Calculated properties

5-layer stack of MoS2 in AbA CaC BcB CbC BaB stacking, sites labeled bottom to top, uppercase for anions and lowercase for cations by r²SCAN+rVV10 -> lattice constant a (taken from the isolated layer and kept fixed) 3.171 Å
5-layer stack of WS2 in AbA BaB CbC BcB CbC stacking, sites labeled bottom to top, uppercase for anions and lowercase for cations by optB86b-vdW (remark: not checked against measurements) -> lattice constant a (taken from the isolated layer and kept fixed) 3.168 Å, interlayer binding energy per van der Waals gap 25.33 meV/Å^2, electrostatic potential of the top vacuum region relative to the bottom one 57.6 mV, 2D polarization Pz (+z upward, normal to the layers) 0.510 pC/m
5-layer stack of WSe2 in AbA BcB CaC AcA CbC stacking, sites labeled bottom to top, uppercase for anions and lowercase for cations by optB86b-vdW (remark: not checked against measurements) -> lattice constant a (taken from the isolated layer and kept fixed) 3.297 Å, interlayer binding energy per van der Waals gap 24.98 meV/Å^2, electrostatic potential of the top vacuum region relative to the bottom one -152.3 mV, 2D polarization Pz (+z upward, normal to the layers) -1.348 pC/m